HSE06 gives the (100) HfSnGe2O8 surface in Imm2 (thickness t = 9.8 Å) a computed band-gap energy of 2.73 eV. r2SCAN+D3(BJ) gives a 2D form of Ga2SnI6 in R3 (1-layer-thick film) a computed band-gap energy of 2.61 eV. optB88-vdW gives TiPt2Cu in P4/mmm a computed band-gap energy of 0.00 eV. r2SCAN predicts that a (010) film of YPd6Zn5 (about 12 Å thick ({110} on the underlying tetragonal axes), with Pt for the outermost Pd) has a computed band-gap energy of 0.00 eV. HSE06 predicts that the (100) surface of YScAs in P4/nmm (10.2 Å film) has a computed band-gap energy of 0.00 eV. HSE06 gives a (101)-cut slab of TiBi2 (film thickness ~9 Å) a computed band-gap energy of 0.00 eV. r2SCAN predicts that the (0001) surface of V3Se4 in P63/m (5.0 Å film) has a computed band-gap energy of 0.00 eV. HISS gives the (110) Ti5Ru4Cu surface in P4/m (thickness t = 14.4 Å) a computed band-gap energy of 0.00 eV. PBEsol predicts that the (010) In2Te surface in Cmcm (thickness t = 6.5 Å) has a computed band-gap energy of 0.00 eV. HSE06 predicts that a sheet of Ta2WMoO11 in R3m (1 layer) has a computed band-gap energy of 4.31 eV. HSE06 gives HgZnCd3STe4 in P1 a computed band-gap energy of 1.34 eV. PBEsol gives NaO2Br in P2_1/c a computed band-gap energy of 1.84 eV. In experiments on bulk NiB (Cmcm), the band gap is 0 eV (metallic, no gap). PBEsol+DMFT predicts that the (110) NiB surface in I4_1/amd (thickness t = 5.2 Å) has a computed band-gap energy of 0.00 eV. sX-LDA predicts that HfGeO4 in P21212 has a computed band-gap energy of 4.86 eV. HSE06 predicts that MgY2Sc in P4/mmm has a computed band-gap energy of 0.00 eV. HSE06 predicts that TaNbMnB4 in Imm2 has a computed band-gap energy of 0.00 eV. HISS gives a (010)-cut slab of Pd6AuZn2 (t_film ≈ 11 Å, surface ∥ parent {001}_tet, Ni replacing the outermost Pd) a computed band-gap energy of 0.00 eV. HSEsol predicts that the (110) Fe3PtNi2 surface in P4/mmm (thickness t = 7.3 Å) has a computed band-gap energy of 0.00 eV. LDA predicts that the (110) TiPd2Zn3 surface in P4mm (thickness t = 4.5 Å) has a computed band-gap energy of 0.00 eV. r2SCAN predicts that AgScInAl in Pmmm has a computed band-gap energy of 0.00 eV. DD-RSH-CAM predicts that CdBiO3 in R3 has a computed band-gap energy of 2.31 eV. HISS gives Hf2TiNbN4 in R3m a computed band-gap energy of 0.00 eV. r2SCAN predicts that the (100) AgSnBi surface in I4mm (thickness t = 8.4 Å) has a computed band-gap energy of 0.00 eV. HISS predicts that a 2D form of Mo4S5Se2Te in Pm (1-layer-thick film) has a computed band-gap energy of 2.17 eV.